DFT results

Sr2AlSbO5 [No. 29] by DFT-r2SCAN => computed least direct gap 3.90 eV
Na2Nb2Sb2O [No. 139] by DFT-r2SCAN => energy of formation -0.94 eV per atom
AgHf2O3(BO3) [No. 14] by DFT-r2SCAN => volume 11.3 Å³ per atom
Ti3Ni8Zn5 [Pm-3m] by DFT-r2SCAN => bulk modulus 175 GPa
Mg2CoSe3 [No. 36] by DFT-r2SCAN => net moment 0.00 μB per atom
Ti3RuGa2Ge3 [No. 113] by DFT-r2SCAN => energy of formation -0.29 eV per atom
TaVO3F4 [No. 9] by DFT-r2SCAN => density 4.30 g/cm³, energy above competing phases 22 meV/atom, cohesive energy 5.79 eV/atom
Al3NbO6 [R-3m] by DFT-r2SCAN => net moment 0.00 μB per atom
Ti4MnGaAl2 [P4/mmm], (101) surface by DFT-r2SCAN => work function 4.12 eV
TiWSn2 [P-1] by DFT-r2SCAN => volume 20.4 Å³ per atom
NbCrCo2 [No. 156] by DFT-r2SCAN => volume 13.1 Å³ per atom
ZrTa2Ge3 [No. 55] by DFT-r2SCAN => density 10.46 g/cm³, energy above competing phases 150 meV/atom, cohesive energy 5.95 eV/atom, states at Fermi level 0.47 per eV per atom